Computed values

According to DFT-PBE, Ti$_{3}$Sb (P6$_{3}$/mmc) has a net magnetic moment μ of 0.00 μB per atom.

According to DFT (r2SCAN), Ca3IrO6 (R-3c) has a formation energy from the elements of -2.33 eV per atom.